Calculated properties

At the r²SCAN level, CdGa4Bi4Te [R3m] (+3% biaxial strain in the (11-20) plane) shows a lattice constant a of 4.597 Å, a lattice constant c of 57.20 Å, a density of 6.612 g/cm³, a mean distance to the nearest neighbour of 2.774 Å, a shortest distance from Cd to its first shell of neighbours of 2.875 Å and a longest distance from Cd to its first shell of neighbours of 2.932 Å.
According to GGA-PBEsol, YAgZn [P-6m2] has a bulk modulus of 74 GPa.
At the r²SCAN level, RbF2 [I4/mmm] (+2% uniaxial strain along [100]) shows a volume of 18.8 Å³ per atom.
According to SOGGA, Ca3AlO [Pm-3m] (-0.5% uniaxial strain along [110]) (remark: doubtful: the k-mesh, or the interpolation on it, may be too coarse) has an energy relative to the unstrained cell of 0.203 meV/atom and a uniaxial stress, positive in tension of -0.480 GPa.
At the HISS level, Hf3Se2 [I4/mmm] shows a density of states within about 0.2 eV of the Fermi level of 0.242 states/eV per atom.
According to r2SCAN+rVV10, SrRh2Sn2 [Fmmm] has a density of states within about 0.4 eV of the Fermi level of 0.425 states/eV per atom.
At the GGA-PBEsol level, Mg2ZnC3N6 [C2/m] (at 8 GPa) shows a static dielectric constant of 9.6.
At the r2SCAN+rVV10 level, LaNi2AsN [Cmcm] (remark: doubtful: it includes the strain energy of another functional's geometry) shows a formation energy of -0.90 eV per atom.
According to HISS, Ta2Au3 [Fmmm] has a calculated band gap of 0.00 eV.
According to GGA-PBEsol, ordered In0.6Ga0.2Al0.2N [R3m] (remark: without LO-TO splitting) has a highest zone-center phonon frequency of 756 cm⁻¹.
At the SOGGA level, Sn2Ge5C [Cmm2] (-0.8% biaxial strain in the (100) plane) shows a volume of 21.8 Å³ per atom.
At the GGA-PBEsol level, NaRbBi2Se4 [C2] (on the lattice of NaRbBi2S4) shows a lowest optical phonon at the zone centre (negative if imaginary) of 24.87 cm⁻¹.
According to r²SCAN, Ga2AlP3 [P3m1] (+1% biaxial strain in the (0001) plane) has a volume of 20.6 Å³ per atom.
At the SCAN+rVV10 level, PoAlGaTe4 [I-4] shows a calculated smallest direct gap of 1.592 eV.
According to HSE, Pd3PtIn4 [Pm] has a volume of 18.2 Å³ per atom.
According to MACE-MPA-0 (machine-learned potential), V3InO6 [R3] has a volume of 11.2 Å³ per atom.